Al-doped, O-deficient tetragonal Hf₀.₅Zr₀.₅O₂ (P42/nmc) with Al on 6.25% of cation sites and compensating vacancies on 1.56% of O sites (-3% biaxial strain relative to the polar phase's (111) plane, lowest-energy orientation for this phase, one Hf₁₅Zr₁₅Al₂O₆₃ SQS cell) was studied in DFT (LDA) (remark: the same calculation in r2SCAN+rVV10 missed its lab check; the tetragonal cell is distorted, and is tetragonal only on average), where its energy relative to the antipolar Pbca film equals -49.0 meV per formula unit.
Within DFT-PBEsol, Al-doped, O-deficient tetragonal ZrO₂ (P42/nmc) with Al on 6.25% of cation sites and compensating vacancies on 1.56% of O sites (-3% biaxial strain relative to the polar phase's (111) plane, lowest-energy orientation for this phase, one Zr₃₀Al₂O₆₃ SQS cell) (remark: the same calculation in r2SCAN+rVV10 missed its lab check) is found to have an energy relative to the antipolar Pbca film of -45.4 meV per formula unit.